Simulation summary

- reaction Hf(CH3O)(MeCp)2(NH3)* → Hf(CH3OH)(MeCp)2(NH2)* on Hf/N-terminated HfN(100): harmonic transition-state theory on rev-vdW-DF2 (remark: this method missed its lab check on barriers; the path's real top is probably higher; only an estimate, as no saddle converged) log10 of the forward rate constant in s⁻¹ (200 °C) 0.9, log10 of the forward rate constant in s⁻¹ (300 °C) 2.7, log10 of the forward rate constant in s⁻¹ (400 °C) 4.1, log10 of the backward rate constant in s⁻¹ (300 °C) 7.2
- clean Ge(001)-(2×1), reaction BH3(g) → BH2* + H* (dissociative adsorption; BH2 goes to the Ge atom and H to the Sn atom) at neighbouring atoms of two dimers in one row (bare Ge and bare Sn), surface cell area 2.56 nm²: RPBE//r²SCAN+rVV10 (remark: not checked against measurements) reaction energy (from the separated reactants to the product) -0.21 eV
- (CH₃)₂NNH₂(ads) → N(CH₃)₂(ads) + NH₂(ads) on Cp-precovered Ir(111) (1.9 (Cp) per nm²), 1.61 nm² surface supercell: RPBE//rev-vdW-DF2 (remark: the layer has a lower arrangement that the search missed) activation barrier from the adsorbed reactant 0.43 eV
- Co(CO)2 adsorbed on Al/Co-terminated CoAl(110) precovered with 6.6 Al(CH3) per nm², 0.91 nm² cell: rev-vdW-DF2 (remark: the layer rearranges into a higher form than its reference, and a lower one may exist; an adsorbed state may be short-lived) shortest bond from adsorbate Co to surface Al 2.33 Å, shortest bond from adsorbate Co to surface Co 2.45 Å, shortest bond from adsorbate C to surface Co 1.84 Å, longest Co-C bond length within the adsorbate 1.92 Å, longest C-O bond length within the adsorbate 1.20 Å